At the PBEsol level, F4 Fe1 Mg1 (010) (Cmmm) (10.2 Å film) shows a largest single-site spin moment (m_max) of 3.402 Bohr magnetons. At the PBE level, Zn substituting for Tl in In1 Tl1 (R-3m) (1 in 16) (remark: doubtful) shows a substitution energy E_sub of 0.33 eV. At the PBE level, a neutral Pt vacancy (site 2 of 3) in PdPtGe (P1) (27-atom cell) shows an average outward relaxation of the first-neighbor shell around the defect of 0.022 Å and a largest displacement of a host atom of 0.224 Å. At the PBE+D3(BJ) level, Ti substituting for Sn in HfSnPtSe6 (P3m1) (1 in 4) (remark: doubtful) shows a net spin magnetisation per cell of 0.109 Bohr magnetons and a largest single-site spin moment (m_max) of 0.027 Bohr magnetons. At the r2SCAN level, a neutral O vacancy in Ca3GeO (Imma) (30-atom cell) shows an average outward relaxation of the first-neighbor shell around the defect of 0.055 Å and a largest displacement of a host atom of 0.090 Å. Experimentally, NbC (Fm-3m) has a mean surface energy of 2.35 J/m². At the PBE level, the (10-10) facet of NbC (niobium monocarbide) (P63/mmc) (8.0 Å film) (remark: doubtful: it includes the strain energy of another functional's geometry) shows a surface energy σ of 2.49 J m-2. According to AM05, the (11-20) facet of Ba2N (dibarium nitride) (R-3m) (7.9 Å film) has a D(E) averaged from about 0.2 eV below to about 0.2 eV above E_F of 0.305 states/eV per atom. According to r2SCAN, wurtzite gallium nitride (10-10) (13.8 Å film) (remark: doubtful: it includes the strain energy of another functional's geometry) has a surface energy σ of 2.03 J m-2.